DFT results

NH3 adsorbed on Mo(110) precovered with 1.7 acac per nm², 1.75 nm² cell, acac: acetylacetonate by rev-vdW-DF2 (remark: this method missed its lab check on clean surfaces; the search may have missed a lower arrangement of the layer; the clean surface's cell may differ in width) => ΔΔE_ads vs. clean surface (positive = weaker binding) 0.13 eV
formation of Mo(PF3)3* and N* from MoN(PF3)3* on the Mo/N-terminated β-Mo2N(001) slab by RPBE//rev-vdW-DF2 (remark: the program warned about an electronic state; the top lies below the separated reactants or products) => activation barrier relative to the adsorbed reactant -0.08 eV
amorphous indium gallium zinc oxide with an atomic ratio of In:Ga:Zn = 1:4:1, O atom (bonded to 1 In, 2 Ga and 1 Zn at 1.87 to 2.18 Å), pristine structure from quench run 7 by DFT (r2SCAN) (remark: such values missed their lab check; a learned potential made the glass) => C_Q(¹⁷O) -2.11 MHz, EFG tensor asymmetry 0.78
SiH2I2* ⟶ SiHI2* + H* on a 5.1 nm⁻² F-precovered, Si-terminated IrSi(011) surface (b < a < c), slab area 1.57 × 10⁻¹⁴ cm² per cell by harmonic transition-state theory on RPBE//rev-vdW-DF2 (remark: the saddle is mainly another motion than the bond's breaking) => log10(k_rev/s⁻¹) at 300 °C, per site at unit coverages 0.7